Calculated properties

Formula, Symmetry, Case, Theory, Remark, Result
bare GaP(110) slab, -, "etch step *GaCl + Cl2(g) → *GaCl-Cl + Cl (on 1 P), where Cl is shared with Ga (Cl2 splitting its Cl-Cl bond; once the site has reacted with 1 Cl2), 1.25 nm² cell", HSE06-D3(BJ)//r2SCAN+rVV10, "its k-points omit Γ, so the gap may be too wide; the molecule first splits at other atoms; the saddle covers only a later part of the step", "calculated gap between the highest occupied and lowest unoccupied levels of the thin slab at the TS, including surface states 2.23 eV"
Ga on Ti's site in amorphous TiB2, -, mean over sites, r2SCAN, not checked against measurements; a learned potential made the glass, substitution energy with bulk Ga and bulk Ti as reference states 2.95 eV
Ni3Al, Pm-3m, "randomly located nickel vacancy defects (V_Ni), 5.8 per 100 lattice sites, or 8% of the Ni sites, begun with parallel moments", PBEsol, "any ferromagnetism of this host is weak, and may not be real", "electronic density of states at the Fermi energy, N(E_F) 1.0 states/(eV atom)"
additional Br atom in a-TaN, -, "in one cell, at the highest saddle of the easiest endless path, with nearby atoms N 2.36, Ta 2.36, Ta 2.50, Ta 2.83, Ta 2.87 Å away", r2SCAN, a learned potential made the glass, net Bader charge of the bromine atom -0.61 e; approximate partial volume of Br 26.9 Å³; largest shift in a host atom's position (one tantalum atom) 1.82 Å
a-InZnO (In:Zn = 1:1), -, "O atom (bonded to 2 In and 2 Zn; 2.49 Å from the defect) at an O vacancy with one H 4.1 Å away (charge -1; as H on metal; the missing O was bonded to 2 In and 2 Zn; the metals nearest to the vacant site are Zn at 1.6 Å, In at 1.8 Å, In at 2.5 Å, In at 3.1 Å and Zn at 3.3 Å)", r2SCAN, "not checked against measurements; a learned potential made the glass; metals trap two of the electrons, and in HSE06 such forms are almost never as stable as charge +1; without the cell's charged background, about 0.2 eV higher per unit of positive charge; with the core hole its sign may differ", "O 1s binding energy shift without final-state effects, relative to the O average in the defect-free film 0.12 eV; initial-state O 1s core-level binding energy shift relative to the same atom in the defect-free structure 0.14 eV"
(001)-oriented tetragonal SrTiO3 with a clean SrO-terminated surface, -, "etch step CF3I(g) → CF3 (on 1 O and 2 Sr) + I (on 2 Sr), with the surface's Ti-O, Sr-O and Sr-O parted (CF3I breaking its C-I bond), 1.21 nm² cell", transition-state theory on HSE06-D3(BJ)//r2SCAN+rVV10, not checked against measurements, log10 of the rate per empty site in s⁻¹ for gas-phase reactant at 1 Torr crossing the barrier at 250 °C -7.5; log10 of the rate per empty site in s⁻¹ for gas-phase reactant at 1 Torr crossing the barrier at 600 °C -3.6; log10 of the kinetic constant in s⁻¹ for the adsorbed molecule passing over the barrier at 25 °C -20.6; log10 of the kinetic constant in s⁻¹ for the adsorbed molecule passing over the barrier at 250 °C -6.2; log10 of the kinetic constant in s⁻¹ for the adsorbed molecule passing over the barrier at 600 °C 1.4
4H-SiC, P63mc, "Cl–P defect pair (Cl_C–P_Si), 4H polytype, charge +2, on the C site with 4 Si at 1.89 Å and the Si site with 4 C at 1.89 to 1.90 Å, atom: P with 3 C at 1.80 to 1.81 Å and 2 Si at 2.42 to 2.44 Å, part of the defect", r2SCAN ΔSCF, "such values missed their lab check, which had only other elements", P 2p binding energy minus that of phosphorus substituting for silicon in charge state +1 -1.61 eV; initial-state contribution to the P 2p core-level shift relative to substitutional P on the Si site in charge state +1 -1.34 eV; P 2p XPS shift due to final-state effects (referenced to phosphorus substituting for silicon in the +1 charge state) -0.27 eV
monoclinic HfO2, -, "Sr–vacancy defect pair (Sr_Hf–v_O), on the O site with 3 Hf neighbours at a mean 2.08 Å, net spin 0 μB at charge 0 and 1 μB at charge -1", HSE06, "the host also self-traps holes; such barriers missed their lab check, and real ones can be far lower", classical hole capture barrier at charge -1 from the configuration coordinate diagram 2.46 eV; Marcus activation energy for hole capture by the defect in charge state -1 1.73 eV
"Si(111), with one H on each top Si atom, then modified (added H: 10.4 per nm²)", -, "recoil ejection of H from the surface, kick along the outward normal to the H atom, which has 1 H-Si bond to the surface and is outermost, 1.15 nm² cell at 0 K", r2SCAN, -, interatomic distance in the H–Si bond to the surface before momentum transfer 1.49 Å; QTAIM charge of the kicked H atom prior to the kick -0.62 e
CuCl2(001), -, "reaction Cu(SCH3)* + Cl* → Cu vacancy + CuCl(SCH3)(g) at a top Cu atom (originally bonded to 4 Cl), 1.67 nm² cell", HSE06-D3(BJ)//r2SCAN+rVV10, not checked against measurements; a lower magnetic state may exist; its electronic state is in doubt, ΔE_des of the etch product 3.82 eV
reaction Ru(CH2CHCHCH2)(PhEt)* → Ru(PhEt)* + CH2CHCHCH2* on Ru(10-15) precovered with 11.8 H per nm², -, "1.69 nm² cell, PhEt: ethylbenzene", rev-vdW-DF2, this method missed its lab check on clean surfaces' barriers, "apparent activation barrier, referenced to the gas-phase reactant -2.59 eV"
Si adatom on the terminating Si layer of C11b-phase MoSi2(112), -, top atoms shifted to the lowest form found in the cut's own cell, r2SCAN + transition-state theory with r2SCAN vibrations, this method missed its lab check on pure metals' adatoms; a lower path may exist; may depend on the cell's size; this form of the face wouldn't be stable in equilibrium, log10 of the defect diffusion coefficient along [11-1] in cm²/s at 300 °C -9.2
"freestanding (100)-oriented ZrO2 thin film 6 cation layers thick, cut from the ferroelectric orthorhombic Pca2_1 phase", -, "polar axis c, with 3 H2O taken up on each face per 26 Å² cell", LDA on r2SCAN+rVV10 geometries, the same calculation in r2SCAN+rVV10 missed its lab check; the bare film is only metastable, "average adsorption energy E_ads per H2O molecule, referenced to the clean slab (negative if favourable) -1.486 eV"
a parallel bilayer of CdCl2 on HfSe2 in AbC AbC stacking, -, "sites lettered from the bottom, anions in capitals, strained to a common lattice", HSE06 on r2SCAN+rVV10 geometries, not checked against measurements, calculated VBM–CBM gap 1.4 eV
vdW bilayer of In2S3 with α-In2Se3-type layers stacked AbBcA BaCcB and their four-coordinate sides pointing away from each other, -, "at +2% biaxial strain, sites lettered from the bottom, anions in capitals", rev-vdW-DF2, not checked against measurements, interlayer separation measured between the facing planes of atoms 2.842 Å; potential step ΔV (upper minus lower vacuum) 4.0 mV; rigid-layer shear mode frequency 16.5 1/cm; rigid-layer compressional mode frequency 26.4 1/cm; atom-averaged electrostatic potential of the upper layer minus that of the lower layer 4.3 mV
Si dangling bond (backed by two Si and one O) with added CH3 near the interface of SiO2 on Si0.75Ge0.25(001) strained to Si, -, 0.8 Å into the Si0.75Ge0.25 from interface 2, r2SCAN, one site in one model; shallow levels aren't counted; a lower structure may be missing; its depth differs with its charge, "q (E_VBM ≤ E_F ≤ E_CBM, Si0.75Ge0.25) 0.00 e"
"Mg,Mo-codoped polar orthorhombic HfO2 (Pca2₁) with 3.12% Mg and 3.12% Mo on the cation sites", -, "stress-free, one quasi-random Hf30MgMoO64 cell, lowest unconstrained path found for polarization reversal in 32 formula units", PBEsol, not checked against measurements, polarization reversal barrier 51.4 meV per formula unit
"GaN:Bi (P63mc, [Bi] = 1.2×10²¹ cm⁻³, 2.78% of N sites)", -, "periodic array of neutral dopants, at the undoped r2SCAN lattice, no spin-orbit coupling", TASK on r2SCAN geometries, the same calculation in HSE06 missed its lab check; other states lie between the host-like edges, calculated change in E_g with doping (host-like valence edge to host-like conduction edge) 0.141 eV
Si2Cl6 on Si-terminated NiSi2(111) with 15.6 preadsorbed Si atoms per nm², -, 1.15 nm² cell, optB88-vdW//rev-vdW-DF2, the same calculation in rev-vdW-DF2 missed its lab check on clean surfaces, chemisorption or physisorption energy (negative if bound) -0.60 eV; change in adsorption energy relative to the clean surface (positive = weaker binding) 0.05 eV
α-Al2O3, R-3c, "Mo interstitial (Mo_i), net spin 2 μB at charge +2 and 1 μB at charge +1", HISS, such values missed their lab check, "relaxation energy in charge state +2, from the equilibrium geometry of charge state +1 1.17 eV; Huang–Rhys S of the final charge state +2 after a vertical transition at the geometry of charge state +1 13; effective phonon energy at charge +2, +2/+1 configuration coordinate 82 meV; relaxation energy in charge state +1, from the equilibrium geometry of charge state +2 1.17 eV; Huang–Rhys S of the final charge state +1 after a vertical transition at the geometry of charge state +2 13; effective phonon energy at charge +1, +2/+1 configuration coordinate 82 meV"
reaction Ni(CH3C(O)CHC(CH2)O)(acac)* → Ni(acac)* + CH3C(O)CHC(CH2)O* on Ni/Si-terminated NiSi(010) (axes b < a < c), -, acac: acetylacetonate, harmonic transition-state theory on rev-vdW-DF2, "this method missed its lab check on barriers; the surface itself rearranges; a lower path, on which other bonds change too, may exist", log10(k_f/s⁻¹) at 200 °C 8.9; log10(k_f/s⁻¹) at 300 °C 9.5; log10(k_f/s⁻¹) at 400 °C 10.0; log10 of the backward rate constant in site⁻¹ s⁻¹ at 300 °C and unit coverages 5.3
the reaction Rh(hfac)(CO)2* → Rh(CF3C(O)CC(CF3)O)(CO)2* + H* on Rh(111) precovered with 4.5 C2H5 per nm², -, "1.57 nm² cell, hfac: hexafluoroacetylacetonate", harmonic transition-state theory on r2SCAN+rVV10//rev-vdW-DF2, "the same calculation in rev-vdW-DF2 missed its lab check on clean surfaces' barriers; the barrier may be too high, as the path starts above the reactants' lowest state; the slab's lower magnetic state isn't used; may be too fast, as any rise to the separated fragments isn't counted", "log10(k_f/s⁻¹) at 200 °C -1.4; log10(k_f/s⁻¹) at 300 °C 0.9; log10(k_f/s⁻¹) at 400 °C 2.6; log10(reaction probability per collision from the gas) at 300 °C, site blocking by the layer ignored 0.0"
Ti(C6H6)2* → Ti(C6H6)* + C6H6* step on Si-terminated C54 TiSi2(111) at an I pre-coverage of 5.5 nm⁻², -, 1.82 nm² cell, optB88-vdW//rev-vdW-DF2, the same calculation in rev-vdW-DF2 missed its lab check on clean surfaces' barriers; DFT didn't follow the whole path; it binds differently on the clean surface; the clean surface's value is doubtful, "change in apparent activation energy relative to the clean surface, both measured from the gas phase -0.69 eV"
uncovered InAs(110), -, "band of the antisymmetric deformation of CH3 bonded to Si (mixed with the antisymmetric deformation of CH3 bonded to N; 7 modes per cell) at the reacting site after the step SiMe3(NMe2) → SiMe3* + NMe2*, 1.6 nm² cell", rev-vdW-DF2, not checked against measurements; the product may have lower forms, out-of-plane IR intensity per cell 6.0 km/mol